Computed values

We ran DFT-PBEsol on BaCaCdP2 [Cmc21, no. 36] (with the lattice vectors of BaCaZnP2) and found that its harmonic average of the effective mass of holes over crystal directions is 0.306 m_e.
We ran WC on Cs2TeCl4Br2 [I4/mmm, no. 139] and found that its harmonic average of the effective mass of holes over crystal directions is 1.793 m_e.
When Sc3Ga2Al3P8 [Cmm2] (+1.6% biaxial strain in the (001) plane, other dimensions held) is calculated with DFT (LDA), the harmonic average of the effective mass of holes over crystal directions is 1.511 m_e.
When Mg3Cd2HgTe6 [Cm, no. 8] (+3% strain applied along the [100] axis) is calculated with DFT-r2SCAN, the harmonic average of the effective mass of holes over crystal directions is 0.366 m_e, the elastic strain energy is 3.627 meV atom⁻¹ and the uniaxial normal stress (compression negative) is 1.156 GPa.